{"formula": "O2* → 2O* step on Ru(10-15) precovered with 2,3-dimethylbutadiene (dmbd) at 1.2 per nm²", "case": "1.69 nm² cell, dmbd: 2,3-dimethylbutadiene", "xc": "rev-vdW-DF2", "remark": "this method missed its lab check on clean surfaces' barriers; an adsorbed state may be short-lived; it may split as it lands", "Ea from the adsorbed reactant [eV]": 0.01}
{"formula": "Mo3Si", "sg": "No. 223", "case": "tantalum substituting for silicon (TaSi), element-rich limits at μi = μi(pure element) or where a vacancy formation energy reaches zero, other compounds neglected", "xc": "optB86b-vdW on r²SCAN geometries", "remark": "not checked against measurements", "Ta impurity formation energy in the Mo-rich limit, referenced to bulk Ta [eV]": 0.65, "Ta impurity formation energy in the Si-rich limit, referenced to bulk Ta [eV]": 1.87}
{"formula": "the gas-phase ligand exchange SnH2(CH3)2 + BH3 → SnH3(CH3) + BH2CH3", "xc": "transition-state theory with Eckart tunneling on CCSD(T)//ωB97X-D3(BJ)", "remark": "not checked against measurements; its basis overbinds saddles with such heavy atoms, so the barrier is probably too low", "log10 k at 100 °C (high-pressure limit, k in cm³ molecule⁻¹ s⁻¹)": -18.3, "log10 k at 200 °C (high-pressure limit, k in cm³ molecule⁻¹ s⁻¹)": -17.2, "log10 k at 300 °C (high-pressure limit, k in cm³ molecule⁻¹ s⁻¹)": -16.5, "log10 k at 400 °C (high-pressure limit, k in cm³ molecule⁻¹ s⁻¹)": -15.9}
{"formula": "an extra N atom in amorphous W36Si14N50", "case": "mean over cells, most stable site half filled in equilibrium with ideal N2 gas", "xc": "r²SCAN", "remark": "not checked against measurements; the glass itself settled at a site, which makes this unsure; a learned potential made the glass", "log10 of the gas pressure in bar at 25 °C": -43.2, "log10 of the gas pressure in bar at 100 °C": -32.6, "log10 of the gas pressure in bar at 400 °C": -14.0}
{"formula": "clean (111) surface of Al", "case": "reaction NH2* → NH* + H* (ligand's decomposition on a metal; following NH3 → NH2* + H), cell cross-section 1.10 nm² parallel to the surface", "xc": "RPBE//r²SCAN+rVV10", "remark": "not checked against measurements", "reaction energy (negative = exothermic) [eV]": -0.13}
{"formula": "ZrN(100) from a bare start, with 2.4 N per nm² substituted, each by 3 F", "case": "removal of one surface atom as ZrF(g), simulation cell with a 0.84 nm² cross-section parallel to the surface", "xc": "RPBE//r²SCAN+rVV10", "remark": "not checked against measurements; an upper bound", "removal energy at the easiest site found, with any ligands taken from the surface [eV]": 6.90}
{"formula": "SiH2(NHtBu)2 adsorbed on bare β-Si3N4(0001)", "case": "molecular adsorption, coverage 0.67 nm⁻²", "xc": "r²SCAN+rVV10", "remark": "partly dissociated, with a bond stretched by over 18%; the surface is metastable, as it has a lower form; at best metastable, as a reacted form is lower in r2SCAN+rVV10", "surface deformation energy [eV]": 1.58, "adsorbate strain energy (distortion/interaction analysis) [eV]": 5.02, "interaction energy of the deformed adsorbate and surface [eV]": -12.25, "nonlocal dispersion contribution to the adsorption energy [eV]": -0.80}
{"formula": "reaction AlH2I* → AlHI* + H* on Al-terminated D023-ZrAl3(110)", "xc": "harmonic transition-state theory on rev-vdW-DF2", "remark": "this method missed its lab check on barriers", "log10(k1/s⁻¹), forward step, T = 200 °C": 9.8, "log10(k1/s⁻¹), forward step, T = 300 °C": 10.5, "log10(k1/s⁻¹), forward step, T = 400 °C": 11.0, "log10 of the reverse rate constant in s⁻¹ at 300 °C, per site at unit coverages": 11.7, "log10 of the fraction of gas-phase collisions with the surface that lead to reaction at 300 °C": 0.0}